Computed values

Compound & Space group & Case & Method & Remark & Conduction band minimum below the vacuum level [eV] & observed \\
\hline
As2 Mg1 Sn1 (11-20) & R3m & 8.6 Å thick layer & r2SCAN & - & 4.52 & - \\
ordered Hf$_{0.5}$Ti$_{0.5}$Se$_2$ (010) & Pc & 6.5 Å thick layer & WC & - & 4.97 & - \\
C1 Ge5 Si2 (11-20) & P3m1 & 7.5 Å thick layer & PBE & - & 4.31 & - \\
Ag1 F1 S1 Sr1 (100) & P4/nmm & 4.0 Å thick layer & rev-vdW-DF2 & - & 3.69 & - \\
chalcopyrite copper indium sulfide (110) & - & 9.7 Å thick layer & PBE & - & 4.42 & CuInS2 (chalcopyrite, I-42d): electron affinity = 4.04 eV \\
half-Heusler ZrCoBi (110) & - & 4.4 Å thick layer & HSE03 & - & 3.49 & - \\
zinc-blende ScN & F-43m & (110) surface, 6.8 Å film & r2SCAN+rVV10 & - & 1.97 & - \\
Bi2 Se1 Te2 & R3m & ultrathin sheet, 2L & HSE06 & doubtful & 5.07 & - \\
Ge1 Si1 Sn1 (100) & Ima2 & 8.2 Å slab, dangling bonds saturated with H & PBEsol & - & 3.61 & - \\
ordered Mg$_{0.5}$Zn$_{0.5}$Te (11-20) & R3m & 8.8 Å thick layer & PBEsol & - & 3.46 & - \\
Sb2SeTe2 & R3m & sheet, 1 layer & HSE06@PBE & doubtful & 4.34 & - \\
magnesium germanium nitride (MgGeN$_2$) & P3m1 & (11-20)-oriented surface, 9.6 Å thick layer & HSE06 & - & 3.65 & - \\